## Ba3FeSn2O9 (P-3m1, no. 164)
r²SCAN results
atomic volume: 14 Å^3/atom

## HfPd2In (P4/mmm, no. 123), magnesium-for-indium substitution, 1 in every 8, with +1.6% equibiaxial strain parallel to (001) in the ordered crystal's frame
GGA-PBEsol results
substitution energy E_sub: -0.2 eV

## GaB4P4Sb (I-4)
HSE results
atomic volume: 14 Å^3/atom

## cubic cadmium selenide (F-43m, no. 216), (110) facet, 10.8-Å-thick slab
r²SCAN results
CBM depth below vacuum: 4.3 eV
lab value: CdSe (wurtzite, P63mc): electron affinity 4.95 eV (300 K)

## ordered Ta0.75Nb0.25S2 (R-3m, no. 166)
rVV10 results
calculated band gap: 0.0 eV

## MgHgZn6S4Se4 (Fmm2)
GGA-PBEsol results
remark: doubtful
ε(0): 10

## GeSe2 (I-42d), Li substituting for Ge, 1 in 10
GGA-PBEsol results
remark: doubtful
substitution energy E_sub: 1.4 eV

## InGa4AlP6 (C2), Sn substituting for In, 1 in 4
r²SCAN results
a: 5.540 Å
lattice constant c: 5.536 Å